DFT results

Within ωB97M-V//ωB97X-D3(BJ), gaseous BF3(OMe2) (name: (dimethyl ether)trifluoroboron) (remark: not checked against measurements) is found to have an ionization energy without geometry relaxation of 12.13 eV, an IP_ad (cation is a complex of weakly interacting fragments) of 10.18 eV and an EA_ad (anion is a loosely bound fragment complex) of 0.91 eV.
Within PBE0-D3(BJ)//ωB97X-D3(BJ), gaseous Zn(O2CH)2 (name: bis(formato)zinc) (remark: not checked against measurements) is found to have an ionization energy without geometry relaxation of 10.96 eV, an adiabatic ionization energy (rearranged cation) of 10.41 eV, an EA_ad (rearranged anion structure) of 0.78 eV and a vertical electron detachment energy of the rearranged anion of 2.35 eV.
Within PBE0-D3(BJ)//ωB97X-D3(BJ), gaseous Hf(NMe2)2(OH) (name: bis(dimethylamido)(hydroxo)hafnium) (remark: not checked against measurements) is found to have an ionization energy without geometry relaxation of 5.81 eV, an adiabatic ionisation energy of 5.57 eV, an electron affinity (vertical) of 0.09 eV, an EA_ad of 0.22 eV and a vertical electron detachment energy of the anion of 0.47 eV.
Within PBE0-D3(BJ)//ωB97X-D3(BJ), gaseous CF2Br2 (name: dibromodifluoromethane) is found to have an ionization energy without geometry relaxation of 10.71 eV and an adiabatic ionisation energy of 10.39 eV.
Within B2GP-PLYP-D3(BJ)//ωB97X-D3(BJ), gaseous GeEt3 (name: triethylgermanium) (remark: not checked against measurements) is found to have an ionization energy without geometry relaxation of 6.98 eV, an adiabatic ionisation energy of 6.03 eV, an electron affinity (vertical) of 0.55 eV, an EA_ad of 1.25 eV and a vertical electron detachment energy of the anion of 1.76 eV.
gaseous CdS (name: cadmium monosulfide) was studied in CCSD(T)//ωB97X-D3(BJ) (remark: not checked against measurements), where its ionization energy without geometry relaxation equals 8.37 eV, its adiabatic ionisation energy equals 8.31 eV, its electron affinity (vertical) equals 2.24 eV, its EA_ad equals 2.30 eV and its vertical electron detachment energy of the anion equals 2.32 eV.
gaseous FeF(CO)2 (name: dicarbonylfluoroiron) was studied in CCSD(T)//ωB97X-D3(BJ) (remark: not checked against measurements; a ground state's spin is unsure; spin-contaminated), where its ionization energy without geometry relaxation equals 7.99 eV, its adiabatic ionisation energy equals 7.46 eV, its electron affinity (vertical) equals 1.47 eV and its EA_ad equals 2.03 eV.
Within ωB97M-V//ωB97X-D3(BJ), gaseous Ni(NH2)2 (name: diamidonickel) (remark: not checked against measurements; spin-contaminated) is found to have an ionization energy without geometry relaxation of 8.38 eV.
Within B2GP-PLYP-D3(BJ)//ωB97X-D3(BJ), gaseous TaF4(OH) (name: tetrafluoro(hydroxo)tantalum) (remark: not checked against measurements) is found to have an ionization energy without geometry relaxation of 13.76 eV, an adiabatic ionisation energy of 11.55 eV, an electron affinity (vertical) of 0.13 eV, an EA_ad of 0.88 eV and a vertical electron detachment energy of the anion of 2.06 eV.
gaseous GaH3(OH2) (name: aquatrihydridogallium) was studied in r2SCAN-D4//ωB97X-D3(BJ) (remark: not checked against measurements), where its ionization energy without geometry relaxation equals 10.03 eV, its adiabatic ionisation energy equals 9.01 eV, its EA_ad (anion is a loosely bound fragment complex) equals 0.34 eV and its vertical electron detachment energy of the weakly bound anionic fragment complex equals 1.55 eV.
Within r2SCAN-D4//ωB97X-D3(BJ), gaseous Ru(PF3)4 (name: tetrakis(trifluorophosphine)ruthenium) (remark: not checked against measurements) is found to have an ionization energy without geometry relaxation of 8.36 eV, an adiabatic ionisation energy of 7.50 eV, an electron affinity (vertical) of 1.87 eV, an EA_ad of 2.96 eV and a vertical electron detachment energy of the anion of 3.84 eV.
gaseous SiFClI (name: chlorofluoroiodosilyl radical) was studied in CCSD(T)//ωB97X-D3(BJ) (remark: not checked against measurements), where its ionization energy without geometry relaxation equals 8.86 eV, its electron affinity (vertical) equals 1.99 eV, its EA_ad equals 2.98 eV and its vertical electron detachment energy of the anion equals 3.64 eV.